Calculated properties

At the mBEEF level, Nb substituting for Ti (site 2 of 3) in MgTi5Ni6 in C2/m (1 in 10) (remark: doubtful: it includes the strain energy of another functional's geometry) shows a ΔE_sub of 0.7 eV.